Simulation summary

RaAg$_2$SiSe$_4$ (I222, No. 23) by PBEsol => lowest optical phonon at the zone centre (negative if imaginary) 26.85 cm⁻¹
TaAuAl(100) surface (P4/nmm, No. 129), slab thickness = 8.5 Å by LDA => computed band gap 0.00 eV